thallium iridate (Tl2Ir2O7) (Imma) by DFT-r2SCAN (remark: the magnetic order is undecided) => net spin moment 0.2 μB/atom
intermetallic Hf2CuBi2 (I4/mmm) by r2SCAN+rVV10 => G 21 GPa, Young modulus 56 GPa